DFT results

| Crystal | Symmetry | Functional | Result |
|---|---|---|---|
| monoclinic Fe4La3O12Y | Pm, no. 6 | r²SCAN+U | mean Bader atomic volume of lanthanum 17.3 Å³; mean Bader atomic volume of yttrium 12.6 Å³; mean Bader atomic volume of iron 7.3 Å³; mean Bader atomic volume of oxygen 12.2 Å³ |
| BaSr2Sc2O6 | I4/mmm | r²SCAN | mn* parallel to the (001) plane 0.72 m0 |
| tetragonal Au5MgSb | P4/mmm, no. 123 | r²SCAN | calculated band gap in the presence of spin-orbit coupling 0.00 eV |
| monoclinic Mo6Nb2W3 | C2/m, no. 12 | r²SCAN | interband imaginary permittivity ε″ at 0.5 eV 59; interband imaginary permittivity ε″ at 0.75 eV 36; interband imaginary permittivity ε″ at 1 eV 38; interband imaginary permittivity ε″ at 1.25 eV 34; interband imaginary permittivity ε″ at 1.5 eV 32; interband imaginary permittivity ε″ at 2 eV 28 |